Calculated properties

Compound, Space group, Case, Theory, Result
Pb5Se2Te3, C2/m, -, DFT (LDA), cell volume per atom 30.1 Å³ per atom
ordered Sc0.5In0.5N, "Pmn2_1, No. 31", "+2.4% uniaxial deformation along [001], cell otherwise fixed", DFT (r2SCAN), static dielectric constant κ 12.2